Simulation summary

* Ti(HI)(NH)I<sub>2</sub> adsorbed on TiN(100) exposing both N and Ti atoms: rev-vdW-DF2 (remark: some starts fell apart, so it may be short-lived) length of the Ti–N bond in the adsorbed state 1.80 Å, length of the N–H bond in the adsorbed state 1.02 Å